According to PBE, Hf$_{2}$ZrTiN$_{4}$ (Pmm2) (-2% (001) biaxial strain) has a longest distance from N to its first shell of neighbours of 2.309 Å and a strain normal to the (001) plane of 1.443 %. According to r²SCAN, GeSn$_{2}$N$_{4}$ (P2$_{1}$/m) (under uniaxial strain of +3% in the [001] direction) has a longest distance from N to its first shell of neighbours of 2.072 Å and a mean transverse strain of -1.031 %. According to PBEsol, YScAlN3 (Imm2) (at 8 GPa) has a longest distance from N to its first shell of neighbours of 2.333 Å and a change in volume of -3.683 %. At the PBE level, orthorhombic zinc silicon nitride (-1% (010) biaxial strain) shows a longest distance from N to its first shell of neighbours of 1.759 Å and a strain normal to the (010) plane of 0.709 %. At the PBEsol level, MgGa2GeN4 (Pmm2) (+2% biaxial strain in the (001) plane) shows a longest distance from N to its first shell of neighbours of 2.112 Å and a strain normal to the (001) plane of -2.417 %. At the PBEsol level, Y$_{6}$ScAlN$_{8}$ (C2/m) (+1% (001) biaxial strain) shows a longest distance from N to its first shell of neighbours of 2.422 Å and a strain normal to the (001) plane of -0.602 %. At the PBE level, HfTiN (Cmmm) (-2% (010) biaxial strain) shows a longest distance from N to its first shell of neighbours of 2.222 Å and a strain normal to the (010) plane of 1.135 %. At the rev-vdW-DF2 level, BN (boron nitride) (Fmm2) (under uniaxial strain of -1% in the [001] direction) shows a longest distance from N to its first shell of neighbours of 1.447 Å and a mean transverse strain of 0.003 %. At the PBE level, GeSi2N4 (Pm) (+1.5% uniaxial strain along [100]) shows a longest distance from N to its first shell of neighbours of 1.866 Å and a mean transverse strain of -0.404 %. At the PBE level, HfZr$_{2}$CN$_{2}$ (C2) (under uniaxial strain of +2.4% in the [010] direction) shows a longest distance from N to its first shell of neighbours of 2.388 Å and a mean transverse strain of -0.535 %. According to PBE, In$_{6}$AlBN$_{2}$P$_{6}$ (Imm2) (under uniaxial strain of +1.5% in the [010] direction) has a longest distance from N to its first shell of neighbours of 2.255 Å and a mean transverse strain of -0.419 %. At the PBE level, ZrNb$_{2}$N$_{3}$ (Immm) (+2.4% (100) biaxial strain) shows a longest distance from N to its first shell of neighbours of 2.319 Å and a strain normal to the (100) plane of -1.560 %. At the r²SCAN level, WMoN2 (Cc) (-1% biaxial strain in the (001) plane) shows a longest distance from N to its first shell of neighbours of 2.246 Å and a strain normal to the (001) plane of 0.702 %. According to PBEsol, Hf$_{3}$ZrN$_{4}$ (Cmmm) has a longest distance from N to its first shell of neighbours of 2.284 Å. At the r²SCAN level, Ga$_{2}$AlN$_{3}$ (Immm) (under uniaxial strain of -1% in the [001] direction) shows a longest distance from N to its first shell of neighbours of 2.107 Å and a mean transverse strain of 0.206 %. According to r²SCAN, Sc3Y2Al3N8 (Cm) (-0.8% biaxial strain in the (010) plane) has a longest distance from N to its first shell of neighbours of 2.382 Å and a strain normal to the (010) plane of 0.608 %.